Simulation summary

| Compound | Method | Remark | Thermochemical threshold at 0 K [eV] |
|---|---|---|---|
| the gas-phase dissociative ionization e⁻ + Rh(OH) → Rh + OH⁺ + 2 e⁻ | B2GP-PLYP-D3(BJ)//ωB97X-D3(BJ) | not checked against measurements; a ground state's spin is unsure; an atom's spin-orbit lowering may be too small | 15.88 |